DFT results

Q: What does r2SCAN give for Rh2AlGe2 (P-3m1)?
A: The ρλ is 18.6 10⁻¹⁶ Ω m², the ρλ along the best axis is 16.3 10⁻¹⁶ Ω m², the ρλ figure of merit along the least favorable axis is 25.9 10⁻¹⁶ Ω m² and the spin polarization P of the electric current (P < 0 for minority spin) is 0.00 %.

Q: What does r2SCAN+rVV10 give for 1T''-niobium(IV) telluride?
A: The shear modulus of elasticity is 26 GPa and the modulus of elasticity in tension is 65 GPa.